At the r2SCAN+rVV10 level, U2V2O9(SeO4)2 (space group P-1) shows an atomic volume of 15 Å³/atom.